Computed values

- pristine W(110), reaction Hf(NMe2)4 → C8H23HfN4* + H* (by C-H scission; Hf(NMe2)4 = tetrakis(dimethylamido)hafnium) at a full inhibitor layer of benzenethiol (bound by PhSH → C6H5S* + ½ H2; 2.0 per nm²), less one molecule per cell,, supercell area of 1.48 nm²: r²SCAN+rVV10 reacting C-H distance at the transition state 1.47 Å, reacting H-W distance at the transition state 1.81 Å, reacting C-W distance at the transition state 2.41 Å
- bare Ru(0001), reaction Ru(EtCp)2 → C14H17Ru* + H* (by C-H scission; Ru(EtCp)2 = bis(ethylcyclopentadienyl)ruthenium) at a full inhibitor layer of butyl(dimethylamino)dimethylsilane (bound by SiMe2(nBu)(NMe2) → SiC8H20N* + ½ H2; 1.9 per nm²), 1.57 nm² cell: r²SCAN+rVV10 (remark: an unconfirmed saddle; the inhibitors move aside, over an unknown barrier) reacting C-H distance at the transition state 1.52 Å, reacting H-Ru distance at the transition state 1.73 Å, reacting C-Ru distance at the transition state 2.19 Å
- pristine Cu(111), reaction Ru(EtCp)2 → C14H17Ru* + H* (by C-H scission; Ru(EtCp)2 = bis(ethylcyclopentadienyl)ruthenium) at a full inhibitor layer of 1-hexene (bound by BuCHCH2 → C6H11* + ½ H2; 2.7 per nm²), supercell area of 1.48 nm²: r²SCAN+rVV10 (remark: an unconfirmed saddle) reacting C-H distance at the transition state 1.72 Å, reacting H-Cu distance at the transition state 1.60 Å, reacting C-Cu distance at the transition state 2.20 Å